Calculated properties

lattice diffusion of Mn in fcc Rh by RPBE (remark: the same calculation in r2SCAN missed its lab check) → activation energy for diffusion (including any defect formation energy) 3.33 eV